DFT results

According to r2SCAN, the orthorhombic BaCa₂Pt (010) surface [Cmcm, #63] has a ΔE_H* (r2SCAN) of -0.71 eV, an adsorption energy of CO calculated with the r²SCAN functional of -1.659 eV and a r2SCAN adsorption energy of H relative to that of CO of 0.95 eV. At the r2SCAN level, tetragonal Fe₅AlSi₄ [P4/mmm, #123] shows a ΔE_H* (r2SCAN) of -0.73 eV, a ΔE_S* (r2SCAN) of -2.23 eV and a difference in adsorption energies (H minus S) at the r²SCAN level of 1.50 eV.